compound, case, theory, nearest-neighbour distance from adsorbate Ru to surface Ru [Å], minimum adsorbate–surface F–Ru distance [Å], d(Ru–F) in the adsorbate [Å]
RuF adsorbed on Ru(0001) precovered with 5.9 I per nm², 1.02 nm² cell, rev-vdW-DF2, 2.60, 2.14, 2.07